Simulation summary

compound, symmetry, case, theory, remark, result
the gas-phase dissociation CHCl2Br → CCl2Br + H, -, -, ωB97M-V//ωB97X-D3(BJ), not checked against measurements, 0 K bond dissociation energy 3.95 eV
lone molybdenum atom on ruthenium (0001) carrying 25% of a monolayer of chlorine, -, -, RPBE, not checked against measurements; it has partly or wholly broken a bond of the surface; probably depends on the cell's size; the added element's arrangement is assumed, "ΔE_hop, easy direction 0.923 eV"
"Se-doped puckered GeSe monolayer, Se on the Ge sublattice, free-standing", -, -, r2SCAN+rVV10, the same atoms are lower as another defect; such values missed their lab check, (+1/0) level relative to the valence band maximum -0.23 eV; donor ionization energy (+1/0) 1.84 eV; absolute (+1/0) transition level (vacuum level = 0) -5.22 eV; acceptor ionization energy (0/-1) 0.77 eV; (0/-1) level's depth below the conduction band minimum 0.84 eV; absolute (0/-1) transition level (vacuum level = 0) -4.22 eV
the reaction CH3NH* → CH3* + NH* on Si-terminated hexagonal MoSi2(10-11), -, -, harmonic transition-state theory on rev-vdW-DF2, this method missed its lab check on barriers, log10 k_f(200 °C) in s⁻¹ -9.6; log10 k_f(300 °C) in s⁻¹ -5.5; log10 k_f(400 °C) in s⁻¹ -2.6; log10 of the reverse reaction rate per site in s⁻¹ at unit coverages and 300 °C -9.7
"zinc- and zirconium-codoped wurtzite GaN, with 4.17% and 4.17% of cation sites occupied, respectively", -, "stress-free, one quasi-random Ga44Zn2Zr2N48 cell, lowest unconstrained path found for polarization reversal in 48 formula units", GGA-PBEsol, not checked against measurements, "energy barrier to polarisation reversal, ΔE_b 109.1 meV per formula unit"
RhCl* + H* → Rh* + HCl* on Rh(211), -, -, optB88-vdW//rev-vdW-DF2, "the same calculation in rev-vdW-DF2 missed its lab check; freeing the products takes more than this barrier; only an estimate, as no saddle converged; a reactant or product has no intact minimum", transition-state energy relative to the separately adsorbed reactants 1.82 eV
hafnium-doped wurtzite AlN (6.25% of the cation sites) with 2.08% compensating cation vacancies, -, "(0001) film at 0% biaxial strain, one quasi-random Al44Hf3N48 cell", r2SCAN+rVV10, -, mean basal-plane Born effective charge of Al (⊥ c) 2.56 e; mean Born dynamical charge of Al along [0001] or [001] (c axis) 2.71 e; mean basal-plane Born effective charge of Hf (⊥ c) 3.49 e; mean Born dynamical charge of Hf along [0001] or [001] (c axis) 4.00 e; mean basal-plane Born effective charge of N (⊥ c) -2.56 e; mean Born dynamical charge of N along [0001] or [001] (c axis) -2.73 e
α-germanium, -, "sodium interstitial migration, path: the lowest for long-range travel, charge +1", HSE, -, migration barrier 0.96 eV
an interstitial O2 molecule in amorphous In-Ga-Zn oxide (In:Ga:Zn = 4:1:1), -, "at a site beside a void where it rests at charge 0 as a triplet O2 molecule, with O bonded to Zn at 2.33 Å, and O bonded to no metal", HISS, "a learned potential made the glass; not checked against measurements, and a related check on crystals missed; one site in one model", (0/-2) level's depth below the conduction band minimum 0.80 eV; (0/-1) level's depth below the conduction band minimum 0.78 eV; (-1/-2) level's depth below the conduction band minimum 0.82 eV
"fluorinated rutile TiO2(110), with 5.2 terminal F and 5.2 bridging F per nm²", -, "etch step *TiF2 + HCl(g) → *TiF2-Cl + H (on 1 O) (HCl splitting its H-Cl bond), at a site where one Ti atom starts bonded to O at 1.86, O at 1.90, O at 1.90, O at 2.02, F at 1.97, F at 1.97 Å, 1.15 nm² cell", ωB97M-V//r2SCAN+rVV10, "not checked against measurements; a lower path may exist; a surface atom is also pulled from its site; sensitive to the slab's thickness; the surface is metastable, as it has a lower form", forward activation barrier starting from the adsorbed reactant 1.63 eV; transition-state energy relative to the separated reactants 1.42 eV; reverse reaction barrier 0.57 eV; largest cumulative energy rise between any state and a later one on the reaction pathway 1.63 eV
amorphous In-Ga-Zn oxide (In:Ga:Zn = 2:1:2), -, "O atom (bonded to 1 In, 1 Ga and 1 Zn; 2.99 Å from the defect) at interstitial H (charge +1; as a hydroxyl; nearest metals Ga at 2.3 Å, Zn at 2.4 Å, Ga at 2.5 Å, Ga at 2.9 Å and In at 3.3 Å)", LAK on r2SCAN geometries, "such values missed their lab check; a learned potential made the glass; includes a lasting rearrangement of the glass; the sign means little, as η is near 1", C_Q (e²qQ/h) of ¹⁷O -2.92 MHz
Hf2Si2O5N2 glass, -, "reaction Hf-N + HF → Hf-F + H-N of one molecule with one Hf-N bond, at one 2.22 Å bond picked as typical, with the attacked Hf bonded to 3 O and 4 N, and the leaving N to 4 Hf at angles of 94°, 112° and 113° to the bond", r2SCAN+rVV10, this method missed its lab check on reaction energies; a learned potential made the glass; other bonds change too; the search is unsure in glasses with a metal; the molecule splits at another bond first; the attacked bond doesn't fully break, change in Gibbs free energy on reaction at 1 bar per gaseous species and 25 °C -0.27 eV; change in Gibbs free energy on reaction at 1 bar per gaseous species and 400 °C 0.31 eV; change in Gibbs free energy on reaction at 1 bar per gaseous species and 900 °C 1.06 eV
Si4O5N2 glass, -, "one HF molecule, at one cell's lowest site, centred 2.47 Å from the nearest atom of the undisturbed glass, closest contact H to O 1.61 Å", rev-vdW-DF2 on r2SCAN+rVV10 geometries, "not checked against measurements; a learned potential made the glass; for the intact gas, which may also react with the glass", "solution energy E_sol (gas-phase reference, negative = bound) -0.43 eV"
single Ge-for-Ta substitution 4.2 Å under the terminating Si plane of TaSi2(10-12), -, -, RPBE on rescaled rev-vdW-DF2 geometries, the same calculation in rev-vdW-DF2 missed its lab check on pure metals, "substitution energy E_sub (Ge on the Ta site, elemental solid reference states) 4.30 eV"
amorphous SiO2 surface with an OH density of 4.1 nm⁻², -, "reaction O-H* + MoO2Cl2 → O-MoO2Cl* + HCl at a full inhibitor layer of bis(dimethylamino)dimethylsilane (bound by SiMe2(NMe2)2 + H* → SiC4H12N* + C2H7N; 2.1 per nm²), less one molecule per cell,, 1.45 nm² cell", rev-vdW-DF2//r2SCAN+rVV10, not checked against measurements; one patch of a glass that a learned potential made; the reference layer relaxed to a lower form; the slab has a lower form, "ΔE_rxn (separated reactants → adsorbed products) 0.10 eV; reaction energy including product desorption, relative to the separated reactants 0.38 eV"
tetragonal BaNi2P2, I4/mmm, r2SCAN structure, LAK + Boltzmann transport with a constant relaxation time, the same calculation in r2SCAN missed its lab check on Hall coefficients for a constant mean free path; a component's sign depends on the scattering that is assumed; so anisotropic that a polycrystal's value can lie far from the mean, "295 K ordinary Hall coeff. (low field, B along a, − for electrons, + for holes) -0.745 ×10⁻¹⁰ m³/C; ordinary weak-field Hall coefficient at 295 K with the field along the c axis (negative for electron-like carriers) -0.311 ×10⁻¹⁰ m³/C; ordinary ⟨R_H⟩ (295 K, B → 0, orientation average) -0.601 ×10⁻¹⁰ m³/C"